NbRu2Al3 (P4/mmm) (+3.38% shear strain between [001] and [100]) was studied in WC, where its electronic density of states near the Fermi level (within about 0.2 eV) equals 0.741 states/eV per atom, its strain energy per atom equals 6.209 meV per atom and its τ_shear equals 4.107 GPa.